DFT results

Compound; Symmetry; Case; Theory; Remark; me* [m_e]; experimental value
hexagonal InGaSeTe; P6₃mc; -; MS1; -; 0.12; -
monoclinic SnGe₂SiTe₄S₄; P2; -; AM05; -; 0.33; -
monoclinic Ga₈Te₅Se₂S; Pm; -; r²SCAN+D3(BJ); -; 0.28; -
hexagonal TiO₂; P6₃/mmc; -; BEEF-vdW; -; 1.04; TiO2 (anatase, I41/amd): electron mass 1 m_e (single crystal)
BaSrNiF6; P3m1; -; r²SCAN; doubtful; 5.12; -
cubic KNa₂P; Fm3̄m; -; SCAN+rVV10; -; 0.17; -
monoclinic CuIrS₂; P2₁/m; -; PBEsol+U; -; 0.34; -
monoclinic Ge₂PtSe₂Te₂; C2/m; atomically thin sheet, 1 layer; rVV10; -; 0.25; -
InAl3Sb2As2; P1; -; HSE06; -; 0.13; -
monoclinic InGa₅TeSe₂S₃; Cm; -; rev-vdW-DF2; -; 0.14; -
MgAlInTe4; Ama2; -; sX-LDA; -; 0.18; -
monoclinic Ba₂InGaO₅; Cm; -; r²SCAN; -; 0.35; -
RbK2P; Fm-3m; -; HISS; -; 0.19; -
monoclinic BaPbSrCaTe₄; P2/m; -; HSE06; doubtful; 0.26; -
RbSr2TaO5; Immm; -; PBEsol; -; 1.40; -
MgSc₂Se₄ spinel; -; -; rev-vdW-DF2; -; 0.40; -
monoclinic SnSi₃Se₈; C2; -; GLLB-SC; doubtful; 0.46; -
Hg2Al3GaSe4Te4; C2; -; PBEsol; -; 0.14; -
Sr5Se4Te; I4/m; -; r²SCAN; doubtful; 0.39; -
Cu2HPS4; P1; -; SG4; -; 0.49; -
monoclinic CoSI; C2/m; atomically thin sheet, 1 layer; rev-vdW-DF2; -; 0.99; -
monoclinic Y₂PbTe₄; C2/m; -; PBEsol; -; 0.27; -
orthorhombic Li₃TaNb₂Co₃Al₃; Imm2; -; WC; doubtful; 0.30; -
trigonal Ca₂PdPtO₆; P312; -; EV93; doubtful; 1.81; -